First-principles data

With r²SCAN, we obtain for the phosphorus interstitial in tetragonal ScNi₄Ge₂ (P4₂/mnm) (remark: with the framework broken) a single-atom phosphorus binding energy in the host of -0.56 eV.
Calculations on the phosphorus interstitial in rhombohedral MgZr₂N (R3̄m) with r²SCAN yield a single-atom phosphorus binding energy in the host of 1.73 eV, a relaxation volume Ω_rel of an interstitial phosphorus atom of 5.6 Å³ and a P-induced change in net cell magnetic moment (one atom added) of 0.00 μB.
Calculations on the phosphorus interstitial in cubic Ta₃Al₂N (P4₁32) with r²SCAN (remark: with one N atom pushed out of its site, with the framework broken) yield a single-atom phosphorus binding energy in the host of -3.38 eV.